Calculated properties

compound & space group & theory & result \\
\hline
Li2Cd2W2O9 & P-3c1 & r2SCAN meta-GGA & calculated E$_{gap}$ 3.13 eV \\
inverse spinel Mg$_2$TiO$_4$ & Imma & r2SCAN meta-GGA & κ$_L$ along the highest-κ direction at room temperature (r2SCAN, BTE) 8.69 W/(m K); phonon MFP at 50% of cumulative κ$_L$ at room temperature from the Boltzmann transport equation with r2SCAN 9.9 nm; mean κ$_{lat}$ at room temperature with no phonon–isotope scattering (r2SCAN phonon BTE) 5.16 W/(m K); Γ$_{4ph}$/Γ$_{total}$ of heat-carrying phonons at room temperature (r2SCAN, BTE) 22 % \\
NaAlSiS$_4$ & I-4 & an optimally tuned hybrid & calculated E$_{gap}$ 5.93 eV \\
BaCu2Sb2 & P4/nmm & r²SCAN+rVV10 & formation energy -0.56 eV per atom \\